DFT results

At the DFT-PBEsol level, Ti₃CuC₂ in #194 shows a shear modulus of elasticity of 45 GPa and an elastic modulus (E) of 123 GPa.